DFT results

Ba₃SrNb₂O₉ (No. 176); MPB, on r²SCAN with the gap of HSE06; min. wavelength for anomalous dispersion (negative β_2) in a waveguide 619 nm
MgCdZn₂Te₄ (No. 121); MPB, on r²SCAN with the gap of HSE06; min. wavelength for anomalous dispersion (negative β_2) in a waveguide 844 nm